Simulation summary

[RPBE] Ga4SnS7 in Pc, No. 7: calculated Eg^dir = 2.22 eV; vs experiment: band gap = 3.1 eV (monoclinic)
[PBE+D3] double perovskite lanthanum magnesium titanate: calculated Eg^dir = 3.25 eV
[r2SCANh] 2H-MoSe2 in P63/mmc: calculated Eg^dir = 1.92 eV; vs experiment: smallest direct gap = 1.42 eV (bulk)
[HSE06+D3] Bi2O2Se in I4/mmm: calculated Eg^dir = 2.33 eV
[r2SCAN0] Ag7PbP3S12 in P21/c, No. 14 (remark: it relaxed far from the starting structure): calculated Eg^dir = 3.81 eV
[PBE0] wurtzite MgTe in P63mc: calculated Eg^dir = 3.95 eV; vs experiment: band gap = 3.49 eV (β, wurtzite, direct)
[G0W0 from r2SCAN, plus r2SCAN's shift by spin-orbit coupling] wulfenite (lead(II) molybdate), based on the r2SCAN crystal structure: calculated Eg^dir = 4.37 eV
[rev-vdW-DF2] Ba3P3O10Cl in Pca21, No. 29: calculated Eg^dir = 5.23 eV